Q: What does r²SCAN+rVV10 with HSE06 band edges give for the KSmS2(10-14) (R-3m)/GaAs(110) (F-43m) heterojunction (remark: 4f levels left out)?
A: The E_v(KSmS2) - E_v(GaAs) is -1.37 eV and the E_c(KSmS2) - E_c(GaAs) is 0.420 eV.

Task: estimate the r²SCAN result for hafnium digermanide (HfGe2) (Cmcm).
Answer: volumetric mass density 10.07 g/cm3, energy above the lowest-energy combination of other phases -20 meV atom⁻¹, atomization energy per atom 5.19 eV per atom and DOS at the Fermi level 0.26 per eV per atom

Task: estimate the r²SCAN+rVV10 with HSE06 band edges result for a PbO/ZnPS3 heterobilayer (remark: this method failed a lab check: barrier for holes).
Answer: E_v(ZnPS3) - E_v(PbO) -1.42 eV

Task: estimate the r²SCAN+rVV10 with HSE06 band edges result for the RbCl(100) (Fm-3m)/Si3N4(10-10) (P31c) heterojunction.
Answer: E_v(RbCl) - E_v(Si3N4) -1.49 eV and E_c(RbCl) - E_c(Si3N4) -1.34 eV

Q: What does HSE06+SOC give for In0.1875Al0.125Ga0.6875As0.75P0.25/GaAs0.8125P0.1875 on GaAs(001)?
A: The E_c(GaAs0.8125P0.1875) - E_c(In0.1875Al0.125Ga0.6875As0.75P0.25) is 0.0368 eV, the E_v(In0.1875Al0.125Ga0.6875As0.75P0.25) - E_v(GaAs0.8125P0.1875) is -0.0749 eV, the computed E_g(In0.1875Al0.125Ga0.6875As0.75P0.25) is 1.50 eV and the computed E_g(GaAs0.8125P0.1875) is 1.46 eV.

Q: What does r²SCAN+rVV10 give for Pb(001) bonded to TiO2-terminated BaTiO3(001)?
A: The interface spacing is 2.68 Å.

Q: What does HSE06 with r²SCAN's spin-orbit shift give for a HfNI/MoTeSe heterobilayer?
A: The computed E_g(MoTeSe) is 1.59 eV and the computed E_g(HfNI) is 1.37 eV.

Task: estimate the r²SCAN+rVV10 result for Fm-3m LaH2(111) on Pnnm RuSb2(101) (remark: this method failed a lab check: work of separation).
Answer: separation work 2.05 J m⁻²